| formula | case | method | remark | energy above the monoclinic bulk (space group P21/c), with H2O referenced to the free molecule at 0 K [meV per cation] |
|---|---|---|---|---|
| freestanding (010)-oriented Hf0.5Zr0.5O2 thin film 6 cation layers thick, cut from the ferroelectric orthorhombic Pca2_1 phase | P ∥ c, alternating Hf/Zr planes, 2 H2O(ads)/27 Å² on each face | HSE06 on r²SCAN+rVV10 geometries | not checked against measurements | 48.8 |